Computed values

Calculations on Na2In2Bi2Sb5As [#6] with perturbation theory (r2SCAN) yield an ε∞ (AMSET input) of 13.6. Calculations on NiO2 [Fd-3m] with r2SCAN+U+rVV10 yield a mass density of 5.09 g/cm3 and an energy above the convex hull of competing phases of 162 meV atom⁻¹.